Al8As7Sb (space group I-42m) by MACE-MPA-0 (machine-learned potential) -> E_f -0.4 eV/atom
YIr2Zn3 (space group P6/mmm) by r²SCAN+rVV10 -> E_f -0.5 eV/atom
tetragonal Hf₂FeMg (space group P4/mmm, #123) by PET-OMat-S (machine-learned potential) -> E_f 0.0 eV/atom
rhombohedral Ga₅AgSeS₇ (space group R3m, #160) by HSE06 -> E_f -0.6 eV/atom
orthorhombic Hf₂Zr₄FeSn₂ (space group Amm2, #38) by MS-PBEl -> E_f -0.4 eV/atom
orthorhombic LaMoAl₄ (space group Pmma, #51) by r2SCAN -> E_f -0.3 eV/atom
monoclinic NbMo₂Pt₂Al₆ (space group Cm, #8) by optB88-vdW (remark: doubtful: it includes the strain energy of another functional's geometry) -> E_f -0.3 eV/atom
orthorhombic Ti₃NbC₃ (space group Cmcm, #63) by MACE-MPA-0 (machine-learned potential) -> E_f -0.8 eV/atom